Compound & Symmetry & Case & Method & Remark & Specific surface energy [J/m^2] \\
\hline
Al2NiTi & P4/mmm & (110) surface plane, t_film = 8.0 Å & DFT-PBEsol & - & 1.91 \\
baddeleyite-type hafnium oxide & - & (110) surface plane, t_film = 3.6 Å & TM & doubtful: it includes the strain energy of another functional's geometry & 1.38 \\
Co2ZrY2 & Immm & (100) surface plane, t_film = 3.8 Å & PET-OMat-S (machine-learned potential) & - & 1.20 \\
YHOSe & P2_1/m & (100) surface plane, t_film = 10.3 Å & DFT (LDA) & doubtful: it includes the strain energy of another functional's geometry & 0.67 \\
Zn3Hg2Se4Te & R3m & (010) surface plane, t_film = 6.3 Å & r2SCAN+D4 & doubtful: it includes the strain energy of another functional's geometry & 0.37 \\
VS & Pnma & (110) surface, 6.9 Å film & DFT-PBEsol & - & 1.49 \\
Ti2GaC & R-3m & (11-20) surface, 6.1 Å film & r2SCAN+SOC & - & 2.53 \\
Ti2Nb2CN3 & P4/mmm & (110) surface, 8.6 Å film & r2SCAN+D3(BJ) & - & 1.92 \\
Bi3In4Au3 & P3m1 & (11-20) surface plane, t_film = 6.7 Å & hybrid DFT (HSE06) & doubtful: it includes the strain energy of another functional's geometry & 0.34 \\
Ni7W6 & R-3m & (10-11) surface plane, t_film = 8.0 Å & DFT-PBEsol & - & 3.31 \\
PtCoGe & P3m1 & (11-20) surface, 8.1 Å film & DFT (LDA) & doubtful: it includes the strain energy of another functional's geometry & 1.93 \\
Ga2Cu3Pd4 & P-3m1 & (10-10) surface plane, t_film = 14.5 Å & DFT (LDA) & doubtful: it includes the strain energy of another functional's geometry & 2.06 \\
SnNb2Hf & P2_1/m & (100) surface plane, t_film = 12.7 Å & r2SCAN+SOC & doubtful: it includes the strain energy of another functional's geometry & 2.20 \\
antimony oxysulfide & Cmc2_1 & (100) surface plane, t_film = 3.9 Å & hybrid DFT (HSE06) & - & 0.14 \\
Ga5NPAs3 & Cm & (010) surface plane, t_film = 3.8 Å & DFT (r2SCAN) & - & 0.51 \\
RhSmO3 & Pnma & (100) surface plane, t_film = 5.7 Å & DFT-PBEsol & - & 1.30 \\
magnesium germanium nitride & I-42d & (110) surface plane, t_film = 6.6 Å & hybrid DFT (HSE06) & - & 1.90 \\
Mg4PtCu & I422 & (100) surface, 9.6 Å film & hybrid DFT (HSE06) & doubtful: it includes the strain energy of another functional's geometry & 1.16 \\
CuHfSc & I4mm & (110) surface plane, t_film = 4.4 Å & r2SCAN+SOC & doubtful: it includes the strain energy of another functional's geometry & 1.47 \\
barium hexafluorosilicate & Fm-3m & (001) surface plane, t_film = 12.8 Å & hybrid DFT (HSE06) & - & 0.26 \\
Sc7Y3 & C2/m & (010) surface plane, t_film = 9.4 Å & DFT (LDA) & doubtful: it includes the strain energy of another functional's geometry & 1.17 \\
Co2YGe2 & P4/nmm & (100) surface plane, t_film = 8.0 Å & DFT-PBEsol & - & 1.64 \\
ZnCd3S3Te & Cm & (010) surface plane, t_film = 10.3 Å & HISS & doubtful: it includes the strain energy of another functional's geometry & 0.25 \\
Al2AuBaGe & I4mm & (100) surface plane, t_film = 8.9 Å & SOGGA & doubtful: it includes the strain energy of another functional's geometry & 1.03 \\
W2TaTi & F-43m & (110) surface plane, t_film = 11.2 Å & N12 & doubtful: it includes the strain energy of another functional's geometry & 2.82 \\
MnLa2MgO6 & R-3 & (11-20) surface plane, t_film = 11.0 Å & DFT (r2SCAN) & - & 1.33 \\
SnCu2Te3 & Imm2 & (010) surface plane, t_film = 12.9 Å & DFT (LDA) & doubtful: it includes the strain energy of another functional's geometry & 0.42 \\
AuPt2Sr6 & P-31m & (11-20) surface plane, t_film = 14.8 Å & r2SCAN+SOC & doubtful: it includes the strain energy of another functional's geometry & 0.63 \\
MnWVTi & F-43m & (110) surface plane, t_film = 10.6 Å & DFT (r2SCAN) & - & 2.82 \\
AlCdSbSe & R3m & (11-20) surface plane, t_film = 19.5 Å & PET-OMAD-S (machine-learned potential) & - & 0.44 \\
AlGa2Pd2 & P-3m1 & (0001) surface plane, t_film = 10.3 Å & rev-vdW-DF2 & doubtful: it includes the strain energy of another functional's geometry & 1.30 \\
Al2Pd4Mg3 & P-3m1 & (0001) surface plane, t_film = 8.4 Å & EAM (force field) & - & 0.70 \\